DFT results

subsurface interstitial O under the Si-terminated IrSi(011) surface (axes b < a < c, the most weakly bound atom of an adsorbed layer of 10.2 O atoms/nm² (8 per cell), with the others left on the surface, most stable site 2.15 to 4.3 Å deep) was studied in rev-vdW-DF2 (remark: this method missed its lab check on pure metals; the layer reconstructs the surface, and other reconstructions may be lower), where its energy relative to O on the surface equals 3.02 eV.
interstitial O in the subsurface of Al/Ru-terminated RuAl(110) (the most weakly bound atom of an adsorbed layer of 5.3 O atoms/nm² (4 per cell), with the others left on the surface, most stable site up to 2.15 Å deep) was studied in r²SCAN+rVV10 on rescaled rev-vdW-DF2 geometries (remark: the same calculation in rev-vdW-DF2 missed its lab check on pure metals; the slab may have a lower magnetic state), where its energy relative to O on the surface equals 1.64 eV.